Calculated properties

| Formula | Symmetry | Functional | Remark | Result |
|---|---|---|---|---|
| Ca₂MgPt₂Al₃ intermetallic | #8 | DFT (r2SCAN) | metallic, and in good metals electrons carry most of the heat | B/G 1.69; speed of sound (longitudinal) 4.38 km/s; shear wave velocity 2.52 km/s; vm 2.80 km/s; ΘD 304 K; minimum lattice thermal conductivity 0.70 W/(m K) |
| Ba₃Lu₂O₅S | #123 | DFT (r2SCAN) | - | n(O 2p) per atom summed over filled states 5.1; band center ε_2p − E_VBM of occupied O states -2.31 eV; n(S 3p) per atom summed over filled states 5.3; band center ε_3p − E_VBM of occupied S states -0.71 eV |